{"formula": "amorphous InGaZnO4 of low density (5.53 g/cm³)", "case": "O atom (bonded to 1 In, 1 Ga and 1 Zn; 3.25 Å from the defect) at an O vacancy (charge 0; the missing O was bonded to 1 Ga and 2 Zn; nearest metals Zn at 1.7 Å, Ga at 1.9 Å, Zn at 2.5 Å, Zn at 3.3 Å and Ga at 3.8 Å)", "xc": "LAK on r2SCAN geometries", "remark": "such values missed their lab check; a learned potential made the glass; it may ionize in a larger cell", "¹⁷O QCC (C_Q) [MHz]": 3.55}